Crystal & Space group & System & Method & Result \\
\hline
Ni₅Co₃Cu₃ & Cm & - & r²SCAN & magnetic moment 0.79 μ_B/atom \\
La2Sc2Sb2P & I4/mmm & (100) surface, 4.8 Å film & r²SCAN & WF 2.91 eV \\